MoW2GeSi5 in Cm, #8, (0 1 0) slab, slab thickness = 9.1 Å by PBEsol -> surface energy σ 2.40 J/m²